Compound  System  Theory  Remark  Bader charge of Si (ground state) [e]  Bader charge of Si (with the core hole, counting its charge) [e]
Si(100)-(2×1), with one H on each dimer atom  surface Si atom (bonded to H and 2 Si, and to C of the adsorbate; 0.1 Å above the adsorbate-free surface's top heavy atom; one of 2 alike) beside reacted C2H2 (inserted into a surface Si-Si bond), coverage 0.85 per nm²  r2SCAN on r2SCAN+rVV10 geometries  other products may be lower  1.35  0.09
low-cristobalite SiO2 (101) facet terminated by single silanols at 4.9/nm²  surface Si atom (bonded to 4 O, and to C of the adsorbate; 1.6 Å below the adsorbate-free surface's top heavy atom) beside intact adsorbed CH2, 0.61 nm⁻² coverage  r2SCAN on r2SCAN+rVV10 geometries  at best metastable, as a reacted form is lower  3.18  3.19
amorphous Si3N4 with 4.3 NH2 and 4.3 NH per nm²  surface Si atom (bonded to 3 N, and to F of the adsorbate; 2.4 Å below the adsorbate-free surface's top heavy atom) beside reacted NF3 (split into N2 (with N from the slab, with no bond to the surface), 2 × F (on Si) and HF (with H from the slab, with no bond to the surface)), coverage 0.86 per nm²  r2SCAN on r2SCAN+rVV10 geometries  one small patch, and a learned potential made the glass; the surface is metastable, as it has a lower form; other products may be lower  3.14  3.23